| Formula | Case | Functional | Remark | Result |
|---|---|---|---|---|
| amorphous 52.9CaO-25.7B2O3-21.3Al2O3 (mol%) | - | r²SCAN+rVV10 | a learned potential made the glass; this method failed its lab check; its conductivities tend to be low | Allen-Feldman thermal conductivity at 100 K 0.462 W m⁻¹ K⁻¹; Allen-Feldman thermal conductivity at 150 K 0.620 W m⁻¹ K⁻¹; Allen-Feldman thermal conductivity at 200 K 0.718 W m⁻¹ K⁻¹; Allen-Feldman thermal conductivity at 250 K 0.782 W m⁻¹ K⁻¹; Allen-Feldman thermal conductivity at 400 K 0.883 W m⁻¹ K⁻¹; Allen-Feldman thermal conductivity at 500 K 0.916 W m⁻¹ K⁻¹ |
| amorphous 84TiO2-8PbO-8WO3 (mol%) | - | r²SCAN+rVV10 | a learned potential made the glass; this method failed its lab check; its conductivities tend to be low | Allen-Feldman thermal conductivity at 100 K 0.442 W m⁻¹ K⁻¹; Allen-Feldman thermal conductivity at 150 K 0.646 W m⁻¹ K⁻¹; Allen-Feldman thermal conductivity at 200 K 0.796 W m⁻¹ K⁻¹; Allen-Feldman thermal conductivity at 250 K 0.904 W m⁻¹ K⁻¹; Allen-Feldman thermal conductivity at 400 K 1.08 W m⁻¹ K⁻¹; Allen-Feldman thermal conductivity at 500 K 1.14 W m⁻¹ K⁻¹ |
| amorphous 77.3SnO2-22.7In2O3 (mol%) | - | r²SCAN | a learned potential made the glass | static k value 15.398 |
| amorphous B25C43H32 (ρ = 2.374 g/cm³) | - | r²SCAN+rVV10 | a learned potential made the glass; the glass is under strong stress; this method failed its lab check; its conductivities tend to be low | Allen-Feldman thermal conductivity at 600 K 2.26 W m⁻¹ K⁻¹ |
| amorphous Sb27Ge5Se68 | - | r²SCAN+rVV10 | a learned potential made the glass; this method failed its lab check; its conductivities tend to be low | Allen-Feldman thermal conductivity at 100 K 0.141 W m⁻¹ K⁻¹; Allen-Feldman thermal conductivity at 150 K 0.149 W m⁻¹ K⁻¹; Allen-Feldman thermal conductivity at 200 K 0.152 W m⁻¹ K⁻¹; Allen-Feldman thermal conductivity at 250 K 0.154 W m⁻¹ K⁻¹; Allen-Feldman thermal conductivity at 400 K 0.156 W m⁻¹ K⁻¹; Allen-Feldman thermal conductivity at 500 K 0.156 W m⁻¹ K⁻¹ |
| amorphous Si0.85Mg0.15O1.064N0.524 | - | HSE | a learned potential made the glass | calculated E_gap (incl. tail states) 4.574 eV |
| amorphous 68.2SnO2-17.6Ga2O3-14.1WO3 (mol%) | - | r²SCAN+rVV10 | a learned potential made the glass | ε∞ 4.18; ε_static 14.2 |
| amorphous 61.1SiO2-25.7B2O3-13.2P2O5 (mol%) | - | r²SCAN with HSE06's shift | a learned potential made the glass | calculated Tauc-plot optical bandgap 7.687 eV; n(633 nm) 1.465 |
| amorphous 80TeO2–10Li2O–10Nb2O5 (mol%) | - | r²SCAN+rVV10 | a learned potential made the glass | minimum thermal conductivity at 300 K (Cahill-Pohl model) 0.62 W m⁻¹ K⁻¹; high-temperature k_min from the Cahill model 0.65 W m⁻¹ K⁻¹; longitudinal speed of sound 3.34 km s⁻¹; shear wave velocity 1.94 km s⁻¹ |
| amorphous Ge38Sb22Te40 | - | r²SCAN+rVV10 | a learned potential made the glass | harmonic vibrational heat capacity per unit mass at 500 K 0.234 J g⁻¹ K⁻¹; harmonic vibrational heat capacity per unit mass at 600 K 0.235 J g⁻¹ K⁻¹ |
| amorphous Al40O60 | Cl substituting for O, mean across sites, Fermi energy at the valence band edge, with molecular Cl2 and molecular O2 as reference states | HSE | this method failed its lab check; a learned potential made the glass | E_form for charge state +1 0.42 eV |
| amorphous Si42Ge27Te31 | - | r²SCAN+rVV10 | a learned potential made the glass | material density 4.39 g cm⁻³ |